{"formula": "tetragonal InGaN2", "sg": "P-4m2, #115", "case": "(100)-plane biaxial strain: +1%", "xc": "PBEsol on HSE06 bands + spin-orbit coupling", "electron mobility at 300 K (mean over directions) [cm²/(V s)]": 3284, "electron mobility at 300 K (in the strained plane, on average) [cm²/(V s)]": 3239, "electron mobility at 300 K (normal to the strained plane) [cm²/(V s)]": 3375, "hole mobility at 300 K (mean over directions) [cm²/(V s)]": 170.8, "hole mobility at 300 K (in the strained plane, on average) [cm²/(V s)]": 67.49, "hole mobility at 300 K (normal to the strained plane) [cm²/(V s)]": 377.4}
{"formula": "tetragonal MgIn2Se4", "sg": "I-42m, #121", "xc": "PBEsol on HSE06 bands + spin-orbit coupling", "electron mobility at 300 K (mean over directions) [cm²/(V s)]": 418.1, "electron mobility at 300 K (in the basal plane) [cm²/(V s)]": 424.5, "electron mobility at 300 K (along c) [cm²/(V s)]": 405.2, "hole mobility at 300 K (mean over directions) [cm²/(V s)]": 38.56, "hole mobility at 300 K (in the basal plane) [cm²/(V s)]": 43.19, "hole mobility at 300 K (along c) [cm²/(V s)]": 29.31}
{"formula": "orthorhombic SiGe", "sg": "Pmma, #51", "case": "(010)-plane biaxial strain: +1.5%", "xc": "PBEsol on HSE06 bands + spin-orbit coupling", "remark": "doubtful", "electron mobility at 300 K (mean over directions) [cm²/(V s)]": 16460, "electron mobility at 300 K (in the strained plane, on average) [cm²/(V s)]": 21100, "electron mobility at 300 K (normal to the strained plane) [cm²/(V s)]": 7164, "hole mobility at 300 K (mean over directions) [cm²/(V s)]": 3188, "hole mobility at 300 K (in the strained plane, on average) [cm²/(V s)]": 1417, "hole mobility at 300 K (normal to the strained plane) [cm²/(V s)]": 6730}
{"formula": "SnZnS2", "sg": "R3m", "xc": "PBEsol on HSE06 bands + spin-orbit coupling", "electron mobility at 300 K (mean over directions) [cm²/(V s)]": 22.72, "electron mobility at 300 K (in the basal plane) [cm²/(V s)]": 28.97, "electron mobility at 300 K (along c) [cm²/(V s)]": 10.22, "electron mobility at 300 K (in the strained plane, on average) [cm²/(V s)]": 28.97, "electron mobility at 300 K (normal to the strained plane) [cm²/(V s)]": 10.22, "hole mobility at 300 K (mean over directions) [cm²/(V s)]": 36.94}